Computed values

Calculations on Mg/Si co-doped zinc-blende Al0.67Sc0.33N (2.08% Mg and 2.08% Si, as fractions of cation sites) (no applied stress, one SQS realization with cell contents Al30Sc16SiMgN48) with HSE06 on r2SCAN+rVV10 geometries (remark: not checked against measurements) yield a highest filled level relative to the wurtzite phase's (aligned at the anions) of 0.04 eV and a lowest empty level relative to the wurtzite phase's (aligned at the anions) of -0.85 eV.